Calculated properties

At the DFT-r2SCAN level, C trapped at a vacancy of Hf in HfB2 (hafnium diboride) (P6/mmm) (C with 3 B in its coordination shell, host B pushed out of the lattice sites) shows a shortest C-B distance of 1.71 Å, a distance of C from the nearest ideal B site (a vacated one) of 0.01 Å and a distance of C from the nearest vacated Hf site of 2.5 Å. According to LAK on r²SCAN geometries, an O atom (of a hydroxyl; neighbours Ga at 1.92 Å (which has 4 O), Ga at 2.17 Å (5 O); H at 0.974 Å; 0.97 Å from the defect) at interstitial H (charge -1; as a hydroxyl; nearest metals Ga at 2.5 Å, Ga at 2.8 Å, Ga at 2.8 Å, Ga at 2.8 Å and Zn at 3.2 Å) in a-GaZnO (Ga:Zn = 5:1) (remark: such values missed their lab check; a learned potential made the glass; metals trap two of the electrons) has a quadrupole coupling C_Q of ¹⁷O of 7.10 MHz and a field-gradient asymmetry η of 0.81.